Formula, System, Theory, Remark, E_ad (negative = bound) [eV], Change in adsorption energy relative to the clean surface (positive = weaker binding) [eV]
adsorbed Cl atom on δ-phase Ni2Si(100) (setting b < a < c) with Ni termination and a precoverage of 7.6 CH3 per nm², surface cell area 1.05 nm², rev-vdW-DF2, "this method missed its lab check on clean surfaces; the layer rearranges into a higher form than its reference, and a lower one may exist; the search may have missed a lower arrangement of the layer", -2.58, 0.99